Calculated properties

| compound | space group | case | theory | remark | F 1s XPS chemical shift vs. F on the O site (q = +1) [eV] |
|---|---|---|---|---|---|
| InGaZnO4 | P2/m | W on In's site next to interstitial F, Ga and Zn ordered in rows, charge +2, on the In site with 6 O at 2.17 to 2.23 Å, atom: F with 2 In at 2.18 to 2.23 Å, 2 Zn at 2.18 to 2.65 Å and 6 O at 2.24 to 2.62 Å, part of the defect | PBEsol ΔSCF on r2SCAN geometries | such values missed their lab check, which had only other elements | -1.06 |